First-principles data

Q: What does vdW-DF2 give for monoclinic RbTlIn2Cl4 in P2/m, monoclinic?
A: The calculated E_gap is 2.48 eV.